DFT-HSE06 predicts that Mo3SCl7 (space group P3m1, #156) has a theoretical 1L band gap of 2.47 eV.